First-principles data

Q: What does r²SCAN give for rhombohedral Co3Ni2(10-11) surface (R-3m, No. 166) (film 6.3 angstroms in thickness)?
A: The work function is 4.59 eV.

Q: What does r²SCAN give for tetragonal ordered Na0.5Li0.5S (I-4m2, No. 119)?
A: The CBM effective mass is 0.58 m0.

Task: estimate the GGA-PBEsol result for orthorhombic ordered Mg0.5Zn0.5S(001) surface (Pnma, No. 62) (film 13.7 angstroms in thickness).
Answer: IP 5.86 eV

Task: estimate the HSE result for monoclinic Sr2Sc2O5(010) surface (C2/m, No. 12) (film 8.2 angstroms in thickness).
Answer: computed direct band gap 4.254 eV